Calculations on a monoclinic Ti<sub>4</sub>CN<sub>3</sub>(010) slab (space group #12) (slab thickness = 6.0 Å) with DFT-LDA (remark: doubtful) yield a density of states within about 0.2 eV of the Fermi level of 0.508 states/eV per atom.